Computed values

ordered In₀.₆Al₀.₄P₀.₂As₀.₈ [R3m, no. 160]
functional: r2SCAN meta-GGA
lowest optical phonon at the zone centre (negative if imaginary): 36.06 cm⁻¹
mean lattice thermal conductivity at 300 K: 20.75 W/(m K)
lattice thermal conductivity across the c axis at 300 K: 24.23 W/(m K)
mean lattice thermal conductivity at 300 K with a single isotope of each element: 20.78 W/(m K)

WRu₃Cu₂ [P4/mmm, no. 123], keeping the WPt₃Cu₂ lattice
functional: r2SCAN meta-GGA
resistivity times mean free path, ρλ (along c): 12.04 10⁻¹⁶ Ω m²

ordered BeSe₀.₂₅S₀.₇₅ [Amm2, no. 38]
functional: HSE06 hybrid DFT
highest zone-centre vibration of the computed cell: 620.0 cm⁻¹
energy of mixing from BeS and BeSe in the P42/mnm structure: 11.46 meV/atom

Ta2Nb3Ge [R-3m]
functional: r2SCAN meta-GGA
density of states within about 0.2 eV of the Fermi level: 0.833 states/eV per atom
Drude plasma energy (mean over directions): 3.983 eV
Drude plasma energy (in the basal plane): 4.015 eV
Drude plasma energy (along c): 3.918 eV
resistivity times mean free path, ρλ (mean over directions): 12.45 10⁻¹⁶ Ω m²
resistivity times mean free path, ρλ (in the basal plane): 12.35 10⁻¹⁶ Ω m²

ordered Si₀.₁₂₅Ge₀.₈₇₅ [P4̄m2, no. 115], uniaxial [110] strain of -3%
functional: DFT (PBEsol)
volume: 22.2 Å³ per atom

ordered Sr₀.₅Ca₀.₅S [R3̄m, no. 166]
functional: revTPSS
remark: doubtful: it includes the strain energy of another functional's geometry
formation energy: -2.26 eV per atom

MnIrCoGe [F4̄3m, no. 216]
functional: HSE06 hybrid DFT
remark: without LO-TO splitting
highest zone-center phonon: 260 cm⁻¹

InAlTe2 [C2/m]
functional: DFT-LDA
volume: 26.8 Å³ per atom

AgAl₅ [Pmmm, no. 47]
functional: HSE06 hybrid DFT
volume: 16.6 Å³ per atom

LiInF₄ [Cmmm, no. 65]
functional: r2SCAN meta-GGA
electron effective mass: 0.60 electron masses

Ca₆Mg₃AgAu₂ [Cmmm, no. 65]
functional: DFT (PBEsol)
formation energy: -0.35 eV per atom

Cd₂HfO₄ [C2/m, no. 12]
functional: SevenNet-l3i5+D3(BJ) (machine-learned potential)
remark: without LO-TO splitting
highest zone-center phonon: 663 cm⁻¹

MgSc₂Ag [Fm3̄m, no. 225], keeping the MgY₂Ag lattice
functional: DFT (PBEsol)
density of states within about 0.2 eV of the Fermi level: 1.268 states/eV per atom
mean Fermi velocity: 2.659 10⁵ m/s
Drude plasma energy (mean over directions): 3.808 eV
resistivity times mean free path, ρλ (mean over directions): 11.99 10⁻¹⁶ Ω m²

ZrScRh₁₀ [C2/m, no. 12], uniaxial [100] strain of -2.25%
functional: r2SCAN meta-GGA
lowest optical phonon at the zone centre (negative if imaginary): 87.84 cm⁻¹

ordered AlP₀.₇₅As₀.₂₅ [P4̄m2, no. 115]
functional: HSE06 hybrid DFT
elastic constant C13: 64.56 GPa
elastic constant C33: 132.7 GPa
elastic constant C44: 63.87 GPa
Poisson's ratio (Hill average): 0.261
Vickers hardness (empirical estimate): 7.508 GPa
longitudinal speed of sound in a polycrystal: 7.513 km/s

ordered HgS₀.₂Se₀.₂Te₀.₆ [R3m, no. 160]
functional: SevenNet-l3i5 (machine-learned potential)
remark: without LO-TO splitting
highest zone-center phonon: 221 cm⁻¹

HfV₃B₈ [P6/mmm, no. 191]
functional: DFT (PBEsol)
bulk modulus: 288 GPa

Ce₂AuZnSi₂ [P6̄m2, no. 187]
functional: r2SCAN meta-GGA
remark: doubtful: the cell isn't fully relaxed
density of states within about 0.2 eV of the Fermi level: 1.417 states/eV per atom
spin polarisation near the Fermi level: 66.26 %
largest spin moment on one atom: 1.063 μB

FrAgF₅ [C2/m, no. 12]
functional: DFT (PBEsol)
bulk modulus: 21 GPa

Si7C [P-4m2], +1% biaxial strain in the (001) plane, other dimensions held
functional: DFT (PBEsol)
density of states within about 0.2 eV of the Fermi level: 0.054 states/eV per atom
energy relative to the unstrained cell: 2.553 meV/atom
mean in-plane stress, positive in tension: 2.385 GPa

SrMg₂P₂ [I4/mmm, no. 139]
functional: DFT (PBEsol)
volume: 22.0 Å³ per atom

calcite-type GaBO₃ [R3̄c, no. 167], +1.6% [0001] uniaxial strain, lateral dimensions fixed
functional: DFT (PBEsol)
energy relative to the unstrained cell: 1.659 meV/atom
uniaxial stress, positive in tension: 4.225 GPa

Cs₂ThPbSeS₃ [Pm, no. 6]
functional: SG4
remark: doubtful: it includes the strain energy of another functional's geometry
formation energy: -1.30 eV per atom

SnGeSi [C2/m, no. 12], -2.4% (100) biaxial strain, out-of-plane dimension fixed
functional: r2SCAN meta-GGA
energy relative to the unstrained cell: 15.94 meV/atom
mean in-plane stress, positive in tension: -4.394 GPa